First-principles data

AlN (P63mc), ordered alloy with Sb on 1 of 8 N sites, wurtzite structure, neutral Al8N7Sb cell of symmetry P3m1, in shear on (10-10) along [-12-10], other stresses relaxed | DFT (r2SCAN) (remark: on a k-mesh that may miss the band edges) | theoretical E_g at a shear strain of 17.5% (highest filled to lowest empty state, 0 if the solute contributes carriers): 1.44 eV | theoretical E_g at a shear strain of 19.2% (highest filled to lowest empty state, 0 if the solute contributes carriers): 1.57 eV | theoretical E_g at a shear strain of 20.1% (highest filled to lowest empty state, 0 if the solute contributes carriers): 1.61 eV